{"formula": "CrCu₂Pd", "sg": "P4/mmm, no. 123", "xc": "r2SCAN+rVV10", "electronic density of states near the Fermi level (within about 0.2 eV) [states/eV per atom]": 0.456, "mean Fermi velocity ⟨vF⟩ [10⁵ m/s]": 4.434, "near-EF spin polarization [%]": 63.02, "maximum site-projected spin moment [μB]": 3.602}
{"formula": "BaGa2H2", "sg": "P-3m1", "xc": "HSE", "electronic density of states near the Fermi level (within about 0.2 eV) [states/eV per atom]": 0.029}
{"formula": "MgAgCuIn", "sg": "F-43m, no. 216", "xc": "HISS+SOC", "electronic density of states near the Fermi level (within about 0.2 eV) [states/eV per atom]": 0.169, "mean Fermi velocity ⟨vF⟩ [10⁵ m/s]": 16.32}
{"formula": "Ti₃Mo₄", "sg": "R3m, no. 160", "xc": "HSE", "electronic density of states near the Fermi level (within about 0.2 eV) [states/eV per atom]": 0.701}